Rh7As5Se11 in R3, temperature: 300 by Boltzmann equation in PET-MAD, on a structure that the potential relaxed and DFT didn't → MLIP-BTE ⟨κ_lat⟩ at 300 K 11.37 W/(m K), κph at 300 K along the most thermally conductive direction, from the BTE using a machine learning potential (MLP) 11.53 W/(m K), phonon thermal conductivity κph in the direction where it is lowest, from the Boltzmann equation with an ML potential at 300 K 11.29 W/(m K), ratio of maximum to minimum directional lattice thermal conductivity at 300 K from the Boltzmann transport equation with a machine learning interatomic potential 1.02, average isotopically pure lattice thermal conductivity at 300 K (BTE, machine-learning potential) 11.80 W/(m K), average phonon linewidth-to-frequency ratio at 300 K from the Boltzmann transport equation with a machine-learned interatomic potential 0.28 %
HgSiSe3 in C222_1 by r2SCAN → bulk modulus B0 28 GPa